Simulation summary

CdSnI2Br2 [C2/m]; PET-OMat-S (machine-learned potential) (remark: doubtful: it includes the strain energy of another functional's geometry); mixing enthalpy with respect to C2/m CdSnBr4 and C2/m CdSnI4: 3.254 meV/atom
Rb2S3 [Cmc21], (100) surface, 3.8 Å film; PBE+D3(BJ) (remark: doubtful: it includes the strain energy of another functional's geometry); surface energy σ: 0.4 J m-2
HfNi2Si2 [I4/mmm], (100) surface plane, slab thickness = 3.7 Å; DFT-PBEsol; DOS within ~0.2 eV of E_F: 0.619 states/eV per atom
ordered WS1.5Se0.5 [Cm], 2D sheet, thickness of 3 layers; DFT-PBEsol; m_h* (harmonic average over directions): 0.738 m₀